Simulation summary

HISS run on As_2O≡Ga• centre near the interface of Al2O3 on cation-terminated In0.5Ga0.5As(001), 0.5 Å into the In0.5Ga0.5As from interface 2, the lower cation-terminated (001) face of In0.5Ga0.5As against Al2O3, total charge 0, reaction: Ga-F + H2O → Ga-OH + HF (remark: one path at one site in one model; an end point may not be fully relaxed; the path dips below its start; not checked against measurements) finished: reactant-state energy measured from the neutral passivated site and a gas-phase H2O molecule at infinite separation = 0.38 eV
RPBE run on Si dangling bond back-bonded to three N atoms near the interface of Si3N4 on the polar faces of Al0.25Ga0.75N, 1.0 Å into the amorphous Si3N4 from interface 2, the N face, (000-1), of Al0.25Ga0.75N against Si3N4, total charge 0, reaction: Si-H + H2O → Si-OH + H2 (remark: one path at one site in one model; not checked against measurements) finished: reactant-state energy measured from the neutral passivated site and a gas-phase H2O molecule at infinite separation = 0.74 eV, E(TS) w.r.t. isolated passivated site (q = 0) + gas-phase H2O = 2.33 eV, EFS relative to isolated neutral passivated site + H2O(g) = 1.01 eV
HISS run on near-interface Si dangling bond with three Si back-bonds at Al2O3/Si(001), 0.5 Å into the Si from interface 2, the lower (001) face of Si against Al2O3, total charge 0, reaction: Si-F + H2O → Si-OH + HF (remark: one path at one site in one model; an end point may not be fully relaxed; not checked against measurements) finished: reactant-state energy measured from the neutral passivated site and a gas-phase H2O molecule at infinite separation = -0.25 eV
r2SCAN+rVV10 run on SiO2 on (001)-oriented Si (structure model 3), Si dangling bond (backed by three Si, a centre of the Pb family) near the interface, 0.9 Å into the Si from interface 1, total charge 0, reaction: Si-H + H2O → Si-OH + H2 (remark: one path at one site in one model; the reactants have a lower arrangement; not checked against measurements) finished: reactant-state energy measured from the neutral passivated site and a gas-phase H2O molecule at infinite separation = -0.17 eV
RPBE run on a Ge dangling bond (backed by two Ge and one O) near the interface of HfO2 on Ge(001), 0.4 Å into the Ge from interface 2, the lower (001) face of Ge against HfO2, total charge 0, reaction: Ge-H + H2O → Ge-OH + H2 (remark: one path at one site in one model; an end point may not be fully relaxed; may include a change elsewhere in the stack; the path dips below its start; not checked against measurements) finished: reactant-state energy measured from the neutral passivated site and a gas-phase H2O molecule at infinite separation = 0.97 eV